DFT results

When germanium-III is calculated with DFT-r2SCAN, the in-plane electron effective mass m*_ab is 0.11 m₀ and the m_e* along c is 0.15 m₀. In experiments on Ge (Fd-3m), the electron mass is 1.64 m_e (heavy electrons (larger of two masses)).
We ran DFT-r2SCAN on Ba2Au3Sn (space group Imm2, no. 44) and found that its reflectance at 450 nm is 48 %, its reflectance at 550 nm is 45 %, its reflectance at 633 nm is 47 % and its reflectance at 650 nm is 48 %.
We ran r2SCAN+rVV10 on Ba4BiSbO (space group Cmcm) and found that its theoretical energy gap is 0.87 eV.
When Sr2AgRuO6 (space group R3, no. 146) is calculated with DFT-r2SCAN, the occupation n_4d per Ag atom is 9.3, the occupied Ag 4d band center relative to the valence band maximum is -3.57 eV, the occupation n_4d per Ru atom is 5.5, the occupied Ru 4d band center relative to the valence band maximum is -4.74 eV, the occupation n_2p per O atom is 5.0 and the occupied O 2p band center relative to the valence band maximum is -2.85 eV.